Calculated properties

crystal, symmetry, system, functional, remark, result
CH3C(C)CH2(ads) → CH3C(C)CH(ads) + H(ads) on the W(110) surface, -, -, rev-vdW-DF2, -, C-H distance in the transition state (breaking bond) 1.53 Å; magnitude of the transition state's imaginary frequency (rigid slab) 1108 cm-1; net Bader charge on the adsorbate in the transition state -1.49 e; zero-point correction to the forward barrier -0.14 eV
HfZrO4, "Pc, No. 7", "interstitial N, polar orthorhombic phase, Hf and Zr in alternate (001) planes, charge -1, at a 3-fold site of O, C1 symmetry, local vibrational mode: the only one, mainly a stretch of O-N", r²SCAN, "its lab check passed, but had no case like this", harmonic wavenumber 921 cm-1; harmonic wavenumber (¹⁵N in place of ¹⁴N at the defect's N) 906 cm-1; harmonic wavenumber (¹⁸O in place of ¹⁶O at an O 1.47 Å from the defect's N) 897 cm-1
gas-phase reaction PH2(vinyl) → PH + C2H4, -, -, ωB97M(2)//PBE0-D3(BJ), not checked against measurements, reaction enthalpy at 298 K 201.4 kJ/mol
TiAs2, "Pnnm, No. 58", "r²SCAN geometry, c < a < b setting", r2SCAN + spin-orbit coupling, -, ballistic conductance per area (across the (111) plane) 0.120 ×10¹⁵ S/m²
alpha-quartz SiO2, -, "Si-site P, charge 0, spin 1/2, about C2 symmetry, nucleus: Si with 4 O at 1.61 Å, 4.63 Å from the atom with the most spin", PBEsol on HSE06 geometries, this charge is never the stable one; the isotropic part lacks core polarization, isotropic ²⁹Si hyperfine coupling a -0.40 MHz; axial ²⁹Si hyperfine coupling b (A∥ = a + 2b) -0.21 MHz
reaction Mo(CH2CHCH2)Cp(CO)2* + O* → Mo(CH2CHCH2)(CO)2* + cyclo[CH(O)CHCHCHCH]* on Mo(110), -, -, optB88-vdW//rev-vdW-DF2, this method puts whole depositions too far uphill, reaction energy (each species adsorbed separately) 1.16 eV
clean Si(100)-p(2×2) surface with asymmetric dimers, -, "surface Si atom (bonded to 3 Si, and to Si of the adsorbate; 0.3 Å below the adsorbate-free surface's top heavy atom) beside reacted SiH2Cl2 (split into ClH2Si (on Si) and Cl (on Si)), coverage = 0.85/nm2", r2SCAN+rVV10, other products may be lower, shortest bond length Si-Si 2.36 Å; longest bond length Si-Si 2.41 Å; bond length Si-Si (to the adsorbate) 2.33 Å
amorphous Al2O3 surface with an OH density of 7.2 nm⁻², -, "reaction Mo(cht)(CO)3 → Mo(cht)(CO)2* + CO (Mo(cht)(CO)3 = tricarbonyl(cycloheptatriene)molybdenum) at a full inhibitor layer of bis(dimethylamino)dimethylsilane (bound by SiMe2(NMe2)2 + H* → SiC4H12N* + C2H7N; 1.8 per nm²), A = 1.11 nm² per cell", ωB97M-V//r2SCAN+rVV10, "not checked against measurements; from a constrained structure, not a true saddle; one patch of a glass that a learned potential made; the constraint may raise the top; the slab has a lower form", "transition-state energy (relative to the separated reactants) 1.35 eV; activation barrier (from the adsorbed state) 2.09 eV; shift of the transition-state energy by the inhibitor (inhibited less uninhibited surface, each at its best site) 1.17 eV"
"free-standing (101)-oriented anatase TiO2 film (I41/amd, 4 cation layers thick)", -, "2×1 slab, coverage of 2 NH3 per 39 Å² on each face", r2SCAN+rVV10, not checked against measurements; sensitive to the arrangement of H, "magnitude of the difference between its faces' vacuum levels 0.01 eV; change in ionisation energy from the bare film (from the bulk band edge, mean of both faces) -3.01 eV"
amorphous In-Ga-Zn oxide (In:Ga:Zn = 2:1:1), -, "O atom (bonded to 1 In and 2 Ga at 1.82 to 2.20 Å), defect-free, quenched sample 4", LAK on r2SCAN geometries, "such values missed their lab check; a learned potential made the glass; the sign means little, as η is near 1", quadrupole coupling C_Q of ¹⁷O 4.30 MHz
otherwise hydrogen-covered (0001) face of 4H-SiC with bilayer steps, -, "reaction F* + H* → HF(g) (recombinative desorption) at an atom of a step's edge and a top atom bonded to it (C-F and Si-H), A = 2.62 nm² per surface cell", r2SCAN+rVV10, -, F-H distance at the transition state (a bond that the reaction forms) 1.18 Å; Si-H distance at the transition state (a bond that the reaction breaks) 1.82 Å; C-F distance at the transition state (a bond that the reaction breaks) 1.97 Å; lower bound on the transition state's imaginary frequency 1507 cm-1
clean GaAs(110) surface with an adsorbed Al_4 cluster, -, "most favorable adsorption geometry found, cluster unreacted with the surface", GGA-PBEsol, the same calculation in r2SCAN+rVV10 missed its lab check; may include a change of the surface itself; an atom lies within the surface; the flat form isn't level, energy to detach one atom as an isolated adatom 1.05 eV
substitutional Cl at the O site in a-InGaZnO with In:Ga:Zn = 10:1:1, -, "charge +1, as a chloride ion, with Cl bonded to In at 2.51 Å, In at 2.55 Å, Zn at 2.59 Å, In at 2.82 Å", r²SCAN, a learned potential made the glass, "highest harmonic wavenumber of the defect's atoms, with the host held 276 cm-1; Bader charge of that Cl -0.64 e"
gas-phase dissociative ionization e⁻ + HfCp(OH) → Hf(OH) + Cp⁺ + 2 e⁻, -, -, B2GP-PLYP-D3(BJ)//ωB97X-D3(BJ), not checked against measurements, thermochemical threshold energy at 0 K 12.61 eV
monoclinic HfO2, "P21/c, No. 14", "O-site N next to Hf-site Al, charge +3, at a 3-fold site of O, C1 symmetry, local vibrational mode: the highest of 2, mainly a stretch of O-N", PBEsol at r2SCAN's lattice, "its lab check passed, but had no case like this", harmonic wavenumber 1225 cm-1
gaseous La(CF3)2, -, name: bis(trifluoromethyl)lanthanum, ωB97X-D3(BJ), the neutral has a lower form, zero-point energy 0.596 eV